First-principles data

Calculations on a (110)-oriented slab of VB (vanadium monoboride) (approximately 8 Å thick, with Nb on the outermost V sites) with PBE yield a nearest-neighbor distance averaged over all atoms of 2.139 Å, a height difference Δz between the highest and lowest atoms of 6.233 Å and a substituent–host NN distance in the slab of 2.142 Å.

Calculations on neutral V_C (site 1 of 2) in 4H-carborundum (72-atom supercell) with PBE (remark: doubtful) yield a total magnetic moment per cell of 2 Bohr magnetons.

Calculations on In_Sn in Sn₂Na₆S₇ (C2/c) (on 1 of 4 sublattice sites) with PBE yield a largest atomic spin magnetic moment of 0.166 Bohr magnetons.

With PBEsol, we obtain for a (010)-oriented slab of Cu₅Ni (approximately 11 Å thick, with Ag on the outermost Cu sites) an electronic DOS in a window of about ±0.2 eV centered on the Fermi energy of 0.383 states/eV per atom.

Calculations on the NbTaHfC₃ (110) surface (I4mm) (9.0 Å thin film) with r2SCAN yield a surface energy σ of 1.56 J m⁻².

With BLYP, we obtain for the (11-20) surface of WMoC2 (P-6m2) (5.8 Å film) (remark: doubtful: it includes the strain energy of another functional's geometry) a surface energy σ of 3.00 J m⁻².

Calculations on Al_Cd (site 1 of 5) in HgCd₅S₆ (Pm) (on 1 of 10 sublattice sites) with r2SCAN yield a substitutional energy of -0.29 eV.

With LDA, we obtain for In_Sn (site 2 of 2) in Sn₃GeO₈ (Immm) (on 1 of 6 sublattice sites) (remark: doubtful: it includes the strain energy of another functional's geometry) a substitutional energy of 2.00 eV.

With PBE, we obtain for Cs₄PBr (R3̄m) a Voigt–Reuss–Hill shear modulus of 3.50 GPa, a Young's modulus E in the Hill approximation of 9.09 GPa, an elastic stiffness coefficient c11 of 13.16 GPa, an elastic stiffness coefficient c12 of 5.78 GPa, an elastic stiffness coefficient c13 of 4.90 GPa and an elastic stiffness coefficient c33 of 10.59 GPa.

With PBEsol, we obtain for Sb_S in beta-disodium disulfide (P6₃/mmc) (doped at 1 in 16, biaxially strained by +1% in the (0001) plane) an a of 4.500 Å, a unit-cell parameter c of 10.15 Å, a ⟨d_NN⟩ at the dopant site of 2.507 Å and a volumetric strain based on volume per atom of 1.577 %.

Calculations on the Fe₂BaPAs (100) surface (I4mm) (5.8 Å thin film) with SevenNet-l3i5 (machine-learned potential) yield a surface energy σ of 0.97 J m⁻².

Calculations on TiHfSr₂O₆ (P4/mbm) with PBEsol yield a CBM effective mass of 0.64 m₀.

Calculations on Cu4ICl3 (P-43m) with PBEsol yield a CBM effective mass of 0.19 m₀.

With PBE+D3, we obtain for the (010) surface of BaSeS (Cc) (4.9 Å film) a valence band maximum below the vacuum level of 5.26 eV.

Calculations on the (11-20) surface of wurtzite CdSe (P63mc) (4.3 Å film) with PBEsol yield a surface energy σ of 0.27 J m⁻².

Calculations on a 2D slab of Zr₃Hf₂S₁₀ with revPBE yield a valence band maximum below the vacuum level of 6.31 eV.

With GW (G₀W₀@PBE), we obtain for Ti₂GeO₆ (C222) a calculated E_gap of 6.30 eV.

Calculations on a 2D slab of SnSe₂ (stannic selenide) (at an in-plane biaxial strain of +1.5%) with HSE06 yield a CBM depth below vacuum of 5.11 eV.

Calculations on a 2D slab of SbPO₄ (antimony orthophosphate) with PBEsol (remark: doubtful) yield a directionally averaged hole effective mass (harmonic mean) of 1.354 m₀.

With PBE, we obtain for InGa2P2As (Imm2) a formation energy from the elements of -0.33 eV atom⁻¹.

With GLLB-SC, we obtain for BN (boron nitride) (P6̄m2) (remark: doubtful) a directionally averaged hole effective mass (harmonic mean) of 1.506 m₀.

Calculations on Ge₂SSe (P2₁/m) with LDA yield a CBM effective mass of 0.18 m₀.

Calculations on zincite (zinc monoxide) with PBE+D4 yield a calculated E_gap of 0.73 eV. Experiment gives ZnO (P63mc) a band gap of 3.4 eV (wurtzite, 300 K).

With PBEsol, we obtain for GaInS₂ (Pmn2₁) (remark: without LO-TO splitting) a top zone-centre optical mode of 362 cm⁻¹.